First-principles data

an antiparallel bilayer of HfS2 in AbC AcB stacking, at +4% biaxial strain, sites lettered from the bottom, anions in capitals
functional: HSE06 on r2SCAN+rVV10 geometries
remark: not checked against measurements
mean electrostatic potential at the upper layer's atoms minus the lower's: -12.7 mV

parallel bilayer InSe with AbbA BccB stacking, at -2% biaxial strain, sites lettered from the bottom, anions in capitals
functional: rev-vdW-DF2 with spin-orbit coupling
remark: not checked against measurements
mean electrostatic potential at the upper layer's atoms minus the lower's: -15.3 mV

AcBbA BcCaB-stacked α-In₂Se₃ bilayer with the fourfold-coordinated sides facing inward, under a vertical pressure of 2 GPa, sites lettered from the bottom, anions in capitals
functional: rev-vdW-DF2 with spin-orbit coupling
remark: not checked against measurements; a layer's own planes slip at some shifts, so it may keep its form only by symmetry
mean electrostatic potential at the upper layer's atoms minus the lower's: -15.9 mV